{"compound": "tetragonal CaBiO2At", "space_group": "#107", "method": "r²SCAN", "average QTAIM atomic volume of Ca [Å3]": 13.1, "average QTAIM atomic volume of Bi [Å3]": 21.8, "average QTAIM atomic volume of O [Å3]": 14.6, "average QTAIM atomic volume of At [Å3]": 47.4}